PW91 run on GeS (R3m) finished: calculated energy gap = 0.49 eV [lab value: GeS (orthorhombic distorted rocksalt, Pnma): band gap 1.7 eV]
optB88-vdW run on Al2Ru3Ti (P-3m1, trigonal) finished: calculated energy gap = 0.00 eV